1. Nb2CP in P63/mmc, (10-12)-oriented surface: DFT (PBEsol) surface energy γ 2.37 J m⁻²
2. Cd2Ge2As3N in C2, (310)-oriented surface: DFT (r2SCAN) surface energy γ 0.63 J m⁻²